Calculated properties

Crystal	Space group	System	Method	Remark	Result	experimental value
Cd6GaBi	R-3m	-	PET-OMat-S (machine-learned potential)	-	elastic constant C11 49.10 GPa; elastic constant C12 39.01 GPa; elastic constant C13 27.22 GPa; elastic constant C33 33.20 GPa; elastic constant C44 1.23 GPa	-
HfO4Sn	P-4m2	using the HfTiO4 cell parameters	PBE	-	elastic constant C11 402.9 GPa; elastic constant C12 300.2 GPa; elastic constant C13 124.5 GPa; elastic constant C33 345.3 GPa; elastic constant C44 -72.08 GPa	-
PbSb2Ti	R3m	-	PBE	doubtful	elastic constant C11 43.87 GPa; elastic constant C12 35.72 GPa; elastic constant C13 28.79 GPa; elastic constant C33 34.44 GPa; elastic constant C44 0.24 GPa	-
CFe2Hf	Fm-3m	-	MACE-MPA-0 (machine-learned potential)	-	elastic constant C11 179.0 GPa; elastic constant C12 143.2 GPa; elastic constant C44 -242.8 GPa	-
N2PbZr	P3m1	-	PET-MAD-S 1.6+D3(BJ) (machine-learned potential)	doubtful: the cell is unstable against strain in DFT	elastic constant C11 155.1 GPa; elastic constant C12 77.58 GPa; elastic constant C13 13.19 GPa; elastic constant C33 35.34 GPa; elastic constant C44 -8.32 GPa	-
As2CCa3Ta	P-6m2	-	MACE-MPA-0 (machine-learned potential)	-	elastic constant C11 37.77 GPa; elastic constant C12 69.57 GPa; elastic constant C13 42.31 GPa; elastic constant C33 95.39 GPa; elastic constant C44 17.79 GPa	-
cubic Ag2O	Pn-3m	-	PBEsol	-	elastic constant C11 89.31 GPa; elastic constant C12 87.13 GPa; elastic constant C44 -2.05 GPa	-
TiGe	F-43m	-	PBE	doubtful: the cell is unstable against strain in DFT	elastic constant C11 50.30 GPa; elastic constant C12 64.63 GPa; elastic constant C44 -12.69 GPa	-
CNbSiTa	R3m	-	PET-OMAD-S (machine-learned potential)	-	elastic constant C11 245.4 GPa; elastic constant C12 139.9 GPa; elastic constant C13 168.1 GPa; elastic constant C33 292.7 GPa; elastic constant C44 -22.11 GPa	-
P3Ru2	P63/mmc	-	MACE-MPA-0 (machine-learned potential)	-	elastic constant C11 138.1 GPa; elastic constant C12 142.0 GPa; elastic constant C13 88.76 GPa; elastic constant C33 181.1 GPa; elastic constant C44 -31.94 GPa	-
high quartz (silicon dioxide)	-	-	PBEsol	doubtful: the cell is unstable against strain in DFT	elastic constant C11 195.9 GPa; elastic constant C12 85.65 GPa; elastic constant C13 116.8 GPa; elastic constant C33 194.3 GPa; elastic constant C44 -5.25 GPa	C11 117 GPa (β, hexagonal, single crystal, adiabatic, high-temperature phase), C12 16.7 GPa (β-quartz, single crystal), C13 33 GPa (β, hexagonal, single crystal, adiabatic, high-temperature phase), C33 110.4 GPa (β-quartz), C44 36 GPa (β, hexagonal, single crystal, adiabatic, high-temperature phase)
Zn3SiS	P3m1	-	MACE-MPA-0 (machine-learned potential)	-	elastic constant C11 104.7 GPa; elastic constant C12 53.33 GPa; elastic constant C13 29.86 GPa; elastic constant C33 74.33 GPa; elastic constant C44 -8.27 GPa	-
KLiMoN2	P-4m2	-	PET-OMat-S (machine-learned potential)	-	elastic constant C11 102.9 GPa; elastic constant C12 112.6 GPa; elastic constant C13 23.57 GPa; elastic constant C33 83.97 GPa; elastic constant C44 -0.43 GPa	-
AlGa3P5Sb	R3m	-	PET-MAD-S 1.6 (machine-learned potential)	-	elastic constant C11 115.2 GPa; elastic constant C12 57.79 GPa; elastic constant C13 30.65 GPa; elastic constant C33 123.9 GPa; elastic constant C44 -87.50 GPa	-
C12GeSn	R3m	-	PET-OMat-S (machine-learned potential)	-	elastic constant C11 544.1 GPa; elastic constant C12 125.7 GPa; elastic constant C13 39.46 GPa; elastic constant C33 193.3 GPa; elastic constant C44 -248.8 GPa	-
Cu3InO2	R-3m	-	MACE-MPA-0 (machine-learned potential)	doubtful: it relaxed to a cell whose proportions differ from the given one's by over 8%	elastic constant C11 59.46 GPa; elastic constant C12 50.16 GPa; elastic constant C13 29.75 GPa; elastic constant C33 43.28 GPa; elastic constant C44 -4.95 GPa	-